First-principles data

compound & symmetry & functional & remark & net moment [μB per atom] \\
\hline
triclinic MnAl$_{30}$HfO$_{48}$ & P1, triclinic & r2SCAN & the magnetic order is undecided & 0.06 \\
KPaHf2N4 & R3m & r2SCAN & - & 0.00 \\
Mo3Re2C & P4132 & r2SCAN & - & 0.00 \\
trigonal Hf$_{8}$Al$_{2}$Bi$_{2}$N$_{5}$ & P$\bar{3}$m1, trigonal & r2SCAN & - & 0.00 \\
CsCu3O2 & P-3m1 & r²SCAN+rVV10 & - & 0.00 \\
tetragonal Zn$_{3}$WN$_{4}$ & I$\bar{4}$2m, tetragonal & HSE06 & - & 0.00 \\
monoclinic Sc$_{2}$Zr$_{3}$GeS$_{10}$ & C2/m, monoclinic & r2SCAN & - & 0.00 \\
Zn4TiGe2SiN8 & P1 & r2SCAN & - & 0.00 \\
rhombohedral nickel subsulphide (Ni$_{3}$S$_{2}$) & R32, rhombohedral & r2SCAN & - & 0.00 \\
cubic BaCuSi & P2$_{1}$3, cubic & PBEsol & - & 0.00 \\
trigonal Cu$_{14}$In$_{6}$Ga$_{7}$IrO$_{28}$ & P$\bar{3}$, trigonal & r²SCANh & - & 0.00 \\
orthorhombic CsCu$_{2}$VS$_{4}$ & P222$_{1}$, orthorhombic & r²SCAN+rVV10 & - & 0.00 \\